DFT results

Q: What does LDA give for orthorhombic Mo2IrCu in Pmm2, #25 (external pressure of 2 GPa)?
A: The density of states at the Fermi level is 0.666 states/eV per atom and the mean Fermi velocity is 4.117 10⁵ m/s.

Task: estimate the PBEsol+SOC result for trigonal ordered CuS0.5Se0.5 in P3m1, #156 (+1.5% strain along [0001], no Poisson relaxation).
Answer: density of states within about 0.4 eV of the Fermi level 0.351 states/eV per atom

Task: estimate the r2SCAN result for B27 titanium monosilicide (uniaxial strain ∥ [001]: +3%).
Answer: volume 15 Å³ per atom

Task: estimate the GLLB-SC result for orthorhombic ordered Mg0.75Zn0.25F2 in Immm, #71.
Answer: mean electron mass 0.70 electron masses

Task: estimate the PBE+D3(BJ) result for hexagonal trisodium antimonide (-1.5% isotropic strain within the (0001) plane).
Answer: lowest optical phonon at the zone centre (negative if imaginary) 46.46 cm⁻¹

Q: What does PBE+U give for rhombohedral Sr3AuVO6 in R-3c, #167?
A: The largest spin moment on one atom is 0.000 μB.

Task: estimate the MACE-MPA-0 (machine-learned potential) result for MgHfO3 in R-3 (remark: without LO-TO splitting).
Answer: top optical phonon 633 cm⁻¹

Task: estimate the r2SCAN result for rhombohedral NaBiZr2O6 in R3, #146 (+1% isotropic strain within the (10-10) plane) (remark: without LO-TO splitting).
Answer: top optical phonon 768 cm⁻¹

Task: estimate the SevenNet-0 (machine-learned potential) result for monoclinic Ta6Mo in C2/m, #12 (uniaxial strain ∥ [010]: +3%).
Answer: energy relative to the unstrained cell 3.694 meV/atom and uniaxial stress, positive in tension 2.139 GPa

Task: estimate the PBE result for tetragonal WCu in P4/mmm, #123 (-2% isotropic strain within the (001) plane) (remark: doubtful).
Answer: energy relative to the unstrained cell 10.44 meV/atom and mean in-plane stress, positive in tension -5.912 GPa

Task: estimate the LAK result for tetragonal HfTaNbC3 in I4mm, #107.
Answer: calculated band gap 0.0 eV

Q: What does rev-vdW-DF2 give for orthorhombic Pt2InAs in Pmn21, #31?
A: The density of states within about 0.2 eV of the Fermi level is 0.314 states/eV per atom.